compound; symmetry; case; method; result
Sc2TaN3; Pnma, orthorhombic; -; r2SCAN; "density ρ 7.95 g cm⁻³; ΔE vs. competing phases 85 meV/atom; cohesive energy 6.95 eV/atom; DOS at EF 0.25 per eV per atom"
Ca3SnTe4; Pm-3m, cubic; -; r2SCAN+rVV10; theoretical Eg 0.54 eV
Li4Sr4Ga3AlN8; Pm, monoclinic; -; r2SCAN; average volume per atom 12.9 A^3/atom
W3Al; P4/nmm; (001) surface; PBEsol; work function φ 3.40 eV
ScNi4P3; P4/mmm; -; r2SCAN; average volume per atom 12.4 A^3/atom
LiAlAs4; F222, orthorhombic; -; r2SCAN+rVV10; magnetic moment per atom 0.00 μ_B/atom
CuZn10GaS12; P3, trigonal; -; r2SCANh; average volume per atom 19.4 A^3/atom
GdZn2CoN16H32Cl8; P2/m, monoclinic; -; r2SCAN+rVV10; enthalpy of formation -0.51 eV/atom